At the r²SCAN level, CoYC2 [Amm2] shows a formation energy of -0.38 eV per atom.

According to r²SCAN, Ir3RuO8 [Immm] has a formation energy of -1.02 eV per atom.

According to r2SCAN+rVV10, SnIn2CdAs4 [I-42m] has a formation energy of -0.27 eV per atom.

At the r2SCAN+rVV10 level, AuRbBr2Cl2 [C2/c] shows a formation energy of -1.03 eV per atom.

According to r²SCAN, NbLi3O4 [P2/c] has a formation energy of -2.62 eV per atom.

According to r²SCAN, glaserite-type V2ScK3O8 has a formation energy of -2.79 eV per atom.

At the r²SCAN level, ordered Mg0.2Cd0.8O [I-4] shows a formation energy of -1.50 eV per atom.

According to r2SCAN+rVV10, MnBa2S3 [Pnma] has a formation energy of -2.05 eV per atom.